First-principles data

Y3Pd2 [R-3]; anisotropic Eliashberg theory in r2SCAN; superconducting temperature by anisotropic Eliashberg theory in r2SCAN, with any correction for spin-orbit coupling 2.2 K
Sc$_{3}$MgRu$_{2}$ [No. 123]; anisotropic Eliashberg theory in r2SCAN; superconducting temperature by anisotropic Eliashberg theory in r2SCAN, with any correction for spin-orbit coupling 0.0 K
SrLa$_{2}$Ga$_{6}$ [No. 191], spin-orbit: if heavy; anisotropic Eliashberg theory in r2SCAN; superconducting temperature by anisotropic Eliashberg theory in r2SCAN, with any correction for spin-orbit coupling 0.3 K
Mg$_{2}$ScO$_{3}$ [No. 71]; anisotropic Eliashberg theory in r2SCAN; superconducting temperature by anisotropic Eliashberg theory in r2SCAN, with any correction for spin-orbit coupling 2.4 K
Pd$_{2}$Zn [No. 62]; anisotropic Eliashberg theory in r2SCAN; superconducting temperature by anisotropic Eliashberg theory in r2SCAN, with any correction for spin-orbit coupling 0.0 K
Y$_{2}$Ge [No. 63], spin-orbit: if heavy; anisotropic Eliashberg theory in r2SCAN; superconducting temperature by anisotropic Eliashberg theory in r2SCAN, with any correction for spin-orbit coupling 0.0 K
Y$_{2}$In$_{3}$ [No. 43]; anisotropic Eliashberg theory in r2SCAN; superconducting temperature by anisotropic Eliashberg theory in r2SCAN, with any correction for spin-orbit coupling 0.4 K
La$_{2}$Zn$_{3}$Al$_{6}$ [No. 189]; anisotropic Eliashberg theory in r2SCAN; superconducting temperature by anisotropic Eliashberg theory in r2SCAN, with any correction for spin-orbit coupling 0.0 K
MoZn$_{3}$ [No. 139], spin-orbit: if heavy; anisotropic Eliashberg theory in r2SCAN; superconducting temperature by anisotropic Eliashberg theory in r2SCAN, with any correction for spin-orbit coupling 0.7 K
YNi4In6 [I-42m]; anisotropic Eliashberg theory in r2SCAN; superconducting temperature by anisotropic Eliashberg theory in r2SCAN, with any correction for spin-orbit coupling 0.0 K
HoRhGe [No. 62]; anisotropic Eliashberg theory in r2SCAN; superconducting temperature by anisotropic Eliashberg theory in r2SCAN, with any correction for spin-orbit coupling 0.2 K
ZrCu5 [F-43m]; anisotropic Eliashberg theory in r2SCAN; superconducting temperature by anisotropic Eliashberg theory in r2SCAN, with any correction for spin-orbit coupling 1.0 K
YCu$_{2}$ [No. 74]; anisotropic Eliashberg theory in r2SCAN; superconducting temperature by anisotropic Eliashberg theory in r2SCAN, with any correction for spin-orbit coupling 0.8 K
Li$_{13}$Ag$_{3}$ [No. 38]; anisotropic Eliashberg theory in r2SCAN; superconducting temperature by anisotropic Eliashberg theory in r2SCAN, with any correction for spin-orbit coupling 0.4 K
BaRh$_{6}$Si$_{4}$ [No. 187]; anisotropic Eliashberg theory in r2SCAN; superconducting temperature by anisotropic Eliashberg theory in r2SCAN, with any correction for spin-orbit coupling 0.0 K
ordered Ti$_{2}$Ga$_{0.5}$Al$_{2.5}$ [No. 83], spin-orbit: if heavy; anisotropic Eliashberg theory in r2SCAN; superconducting temperature by anisotropic Eliashberg theory in r2SCAN, with any correction for spin-orbit coupling 0.0 K
Mg4In5Ga [P-1]; anisotropic Eliashberg theory in r2SCAN; superconducting temperature by anisotropic Eliashberg theory in r2SCAN, with any correction for spin-orbit coupling 1.7 K
La$_{2}$Pd$_{6}$Zn [No. 164]; anisotropic Eliashberg theory in r2SCAN; superconducting temperature by anisotropic Eliashberg theory in r2SCAN, with any correction for spin-orbit coupling 0.0 K
CoAl$_{5}$ [No. 140]; anisotropic Eliashberg theory in r2SCAN; superconducting temperature by anisotropic Eliashberg theory in r2SCAN, with any correction for spin-orbit coupling 0.0 K
Zr4TiN5 [I4/m]; anisotropic Eliashberg theory in r2SCAN; superconducting temperature by anisotropic Eliashberg theory in r2SCAN, with any correction for spin-orbit coupling 15.8 K
In$_{4}$As$_{3}$Se [No. 121]; anisotropic Eliashberg theory in r2SCAN; superconducting temperature by anisotropic Eliashberg theory in r2SCAN, with any correction for spin-orbit coupling 0.0 K
MgTi$_{4}$N$_{5}$ [No. 12], spin-orbit: if heavy; anisotropic Eliashberg theory in r2SCAN; superconducting temperature by anisotropic Eliashberg theory in r2SCAN, with any correction for spin-orbit coupling 11.2 K
Sc$_{2}$In$_{2}$N [No. 166]; anisotropic Eliashberg theory in r2SCAN; superconducting temperature by anisotropic Eliashberg theory in r2SCAN, with any correction for spin-orbit coupling 1.2 K
Zr2NiGa3 [Cm]; anisotropic Eliashberg theory in r2SCAN; superconducting temperature by anisotropic Eliashberg theory in r2SCAN, with any correction for spin-orbit coupling 0.1 K